First-principles data

* Li2Mg3Ir2Al (P-4m2): r2SCAN imaginary part of the interband dielectric function at 3 eV 8.6, imaginary part of the interband dielectric function at 5 eV 3.5
* SnPd3Sr2As4 (P-4m2): r2SCAN imaginary part of the interband dielectric function at 0.5 eV 69, imaginary part of the interband dielectric function at 0.75 eV 46, imaginary part of the interband dielectric function at 1 eV 25, imaginary part of the interband dielectric function at 1.25 eV 18, imaginary part of the interband dielectric function at 1.5 eV 14, imaginary part of the interband dielectric function at 2 eV 12
* Fe2NdSi2 (I4/mmm): r2SCAN imaginary part of the interband dielectric function at 3 eV 11, imaginary part of the interband dielectric function at 5 eV 8.0
* La3PS2 (P-3m1): r2SCAN+rVV10 imaginary part of the interband dielectric function at 0.5 eV 7.1, imaginary part of the interband dielectric function at 0.75 eV 1.8, imaginary part of the interband dielectric function at 1 eV 1.0, imaginary part of the interband dielectric function at 1.25 eV 0.75, imaginary part of the interband dielectric function at 1.5 eV 0.63, imaginary part of the interband dielectric function at 2 eV 1.2
* Ga2PtLa2 (C2/m): r2SCAN imaginary part of the interband dielectric function at 0.5 eV 72, imaginary part of the interband dielectric function at 0.75 eV 45, imaginary part of the interband dielectric function at 1 eV 37, imaginary part of the interband dielectric function at 1.25 eV 30, imaginary part of the interband dielectric function at 1.5 eV 22, imaginary part of the interband dielectric function at 2 eV 13
* Mg4NiBi (Immm): r2SCAN imaginary part of the interband dielectric function at 3 eV 16, imaginary part of the interband dielectric function at 5 eV 3.5
* Ni8Si2B (C2/m): r2SCAN imaginary part of the interband dielectric function at 0.5 eV 70, imaginary part of the interband dielectric function at 0.75 eV 50, imaginary part of the interband dielectric function at 1 eV 34, imaginary part of the interband dielectric function at 1.25 eV 28, imaginary part of the interband dielectric function at 1.5 eV 25, imaginary part of the interband dielectric function at 2 eV 18
* A15 tungsten: r2SCAN imaginary part of the interband dielectric function at 0.5 eV 80, imaginary part of the interband dielectric function at 0.75 eV 69, imaginary part of the interband dielectric function at 1 eV 67, imaginary part of the interband dielectric function at 1.25 eV 53, imaginary part of the interband dielectric function at 1.5 eV 44, imaginary part of the interband dielectric function at 2 eV 34
* MnZn2CuS4 (I-42m): r2SCAN imaginary part of the interband dielectric function at 3 eV 2.4, imaginary part of the interband dielectric function at 5 eV 4.8
* Zn3PdY2 (Pmm2): r2SCAN imaginary part of the interband dielectric function at 0.5 eV 107, imaginary part of the interband dielectric function at 0.75 eV 68, imaginary part of the interband dielectric function at 1 eV 39, imaginary part of the interband dielectric function at 1.25 eV 24, imaginary part of the interband dielectric function at 1.5 eV 17, imaginary part of the interband dielectric function at 2 eV 11
* Al6Zn (Cmcm): r2SCAN imaginary part of the interband dielectric function at 0.5 eV 318, imaginary part of the interband dielectric function at 0.75 eV 193, imaginary part of the interband dielectric function at 1 eV 116, imaginary part of the interband dielectric function at 1.25 eV 69, imaginary part of the interband dielectric function at 1.5 eV 48, imaginary part of the interband dielectric function at 2 eV 21
* La4RhGe (C2/c): r2SCAN imaginary part of the interband dielectric function at 0.5 eV 69, imaginary part of the interband dielectric function at 0.75 eV 52, imaginary part of the interband dielectric function at 1 eV 38, imaginary part of the interband dielectric function at 1.25 eV 28, imaginary part of the interband dielectric function at 1.5 eV 25, imaginary part of the interband dielectric function at 2 eV 21
* Ta4GaSe8 (F-43m): r2SCAN imaginary part of the interband dielectric function at 0.5 eV 3.1, imaginary part of the interband dielectric function at 0.75 eV 0.49, imaginary part of the interband dielectric function at 1 eV 11, imaginary part of the interband dielectric function at 1.25 eV 3.1, imaginary part of the interband dielectric function at 1.5 eV 0.89, imaginary part of the interband dielectric function at 2 eV 8.6
* PdY3Si3 (C2/m): r2SCAN imaginary part of the interband dielectric function at 0.5 eV 47, imaginary part of the interband dielectric function at 0.75 eV 38, imaginary part of the interband dielectric function at 1 eV 27, imaginary part of the interband dielectric function at 1.25 eV 15, imaginary part of the interband dielectric function at 1.5 eV 13, imaginary part of the interband dielectric function at 2 eV 14
* MnZr2Si2 (P4/mbm): r2SCAN imaginary part of the interband dielectric function at 3 eV 14, imaginary part of the interband dielectric function at 5 eV 11
* CuIrZrSc (F-43m): r2SCAN imaginary part of the interband dielectric function at 0.5 eV 57, imaginary part of the interband dielectric function at 0.75 eV 47, imaginary part of the interband dielectric function at 1 eV 38, imaginary part of the interband dielectric function at 1.25 eV 23, imaginary part of the interband dielectric function at 1.5 eV 16, imaginary part of the interband dielectric function at 2 eV 11
* Fe8Si (I4/mmm): r2SCAN imaginary part of the interband dielectric function at 0.5 eV 80, imaginary part of the interband dielectric function at 0.75 eV 46, imaginary part of the interband dielectric function at 1 eV 34, imaginary part of the interband dielectric function at 1.25 eV 28, imaginary part of the interband dielectric function at 1.5 eV 23, imaginary part of the interband dielectric function at 2 eV 19
* AgPd2Nb (P4/mmm): r2SCAN imaginary part of the interband dielectric function at 3 eV 20, imaginary part of the interband dielectric function at 5 eV 8.2
* Tc4LaGe2 (Cmmm): r2SCAN imaginary part of the interband dielectric function at 0.5 eV 45, imaginary part of the interband dielectric function at 0.75 eV 34, imaginary part of the interband dielectric function at 1 eV 22, imaginary part of the interband dielectric function at 1.25 eV 15, imaginary part of the interband dielectric function at 1.5 eV 18, imaginary part of the interband dielectric function at 2 eV 20
* SrMgCuGe2 (I-4m2): r2SCAN imaginary part of the interband dielectric function at 0.5 eV 8.9, imaginary part of the interband dielectric function at 0.75 eV 9.3, imaginary part of the interband dielectric function at 1 eV 11, imaginary part of the interband dielectric function at 1.25 eV 9.5, imaginary part of the interband dielectric function at 1.5 eV 14, imaginary part of the interband dielectric function at 2 eV 14
* Pd5ZrAs (P4/mmm): r2SCAN imaginary part of the interband dielectric function at 0.5 eV 26, imaginary part of the interband dielectric function at 0.75 eV 29, imaginary part of the interband dielectric function at 1 eV 22, imaginary part of the interband dielectric function at 1.25 eV 25, imaginary part of the interband dielectric function at 1.5 eV 39, imaginary part of the interband dielectric function at 2 eV 28
* Cu4Mg8La (I4/mmm): r2SCAN imaginary part of the interband dielectric function at 0.5 eV 151, imaginary part of the interband dielectric function at 0.75 eV 70, imaginary part of the interband dielectric function at 1 eV 41, imaginary part of the interband dielectric function at 1.25 eV 25, imaginary part of the interband dielectric function at 1.5 eV 21, imaginary part of the interband dielectric function at 2 eV 18
* HfZr5In2 (Pbam): r2SCAN imaginary part of the interband dielectric function at 3 eV 15, imaginary part of the interband dielectric function at 5 eV 5.3
* Ti2V2Co (I4/mmm): r2SCAN imaginary part of the interband dielectric function at 0.5 eV 81, imaginary part of the interband dielectric function at 0.75 eV 49, imaginary part of the interband dielectric function at 1 eV 36, imaginary part of the interband dielectric function at 1.25 eV 32, imaginary part of the interband dielectric function at 1.5 eV 31, imaginary part of the interband dielectric function at 2 eV 27